Simulation summary

Calculations on an adsorbed Mo monomer on S-modified Co(0001) (¼ ML S) with RPBE (remark: the added element's arrangement is assumed) yield a distance to the nearest Co atom (at the easiest hop's saddle) of 2.25 Å, a height above the clean surface's outermost atom (at the easiest hop's saddle) of 0.10 Å, a Bader charge (at the easiest hop's saddle) of 0.83 e and a magnitude of its Hirshfeld spin moment (at the easiest hop's saddle) of 0.81 μB.